formula; symmetry; system; method; remark; pressure coefficient of the transition level's height above the valence band (+1/-3) [meV/GPa]; pressure coefficient of the transition level's depth below the conduction band (+1/-3) [meV/GPa]
rhombohedral LaAlO3; R-3c; N on O's site next to a vacancy of La, in its lowest form at each charge; DFT-HSE06; "rough, as the host's stress is far from linear; its two charges lie on unlike sites or axes; not checked against measurements"; 0; -9